Simulation summary

DFT-PBEsol predicts that the (10-12) surface of HfTiAl [P63/mmc] has an E_surf of 1.98 J/m2.